{"formula": "PbRaSeO6", "sg": "P312, No. 149", "xc": "PBEsol", "remark": "doubtful", "hole mass (harmonic mean over directions) [m_e]": 5.681}
{"formula": "CSi3", "sg": "P-6m2, No. 187", "xc": "r²SCAN", "density of states within about 0.2 eV of the Fermi level [states/eV per atom]": 0.131}
{"formula": "Al2In3NSb4", "sg": "R3m, No. 160", "xc": "PBEsol", "bulk modulus [GPa]": 51}
{"formula": "TiAsPS6", "sg": "R3, No. 146", "xc": "SCAN0", "computed band gap [eV]": 3.12}
{"formula": "AuRh3Ta4", "sg": "I4/mmm, No. 139", "xc": "PBEsol", "computed band gap [eV]": 0.00}
{"formula": "CoCu5", "sg": "P4/mmm", "xc": "PBEsol", "net magnetic moment [μB per atom]": 0.27}
{"formula": "ReLi2Br4Cl2", "sg": "P-1, No. 2", "xc": "HSE06", "remark": "not the ground state", "computed band gap [eV]": 2.51}
{"formula": "MnTiF6", "sg": "P-1", "xc": "MS1", "largest spin moment on one atom [μB]": 4.592}
{"formula": "K2SrTa2O7", "sg": "I4/mmm", "case": "at 12 GPa", "xc": "DSH", "computed smallest direct gap [eV]": 5.499}
{"formula": "AlCsTe2", "sg": "C2, No. 5", "xc": "PET-OMAD-S (machine-learned potential)", "remark": "doubtful", "formation energy [eV per atom]": -0.78}
{"formula": "In2S2Te", "sg": "I41md", "xc": "TASK", "computed band gap [eV]": 2.83}
{"formula": "Bi2BaTe4", "sg": "R-3m, No. 166", "xc": "r²SCAN+rVV10", "hole mass (harmonic mean over directions) [m_e]": 0.329}